When the (0 2 1) V3SbTe2 surface [#63] (slab: large) is calculated with RPBE, the DFT (RPBE) adsorption energy for H* is 0.01 eV.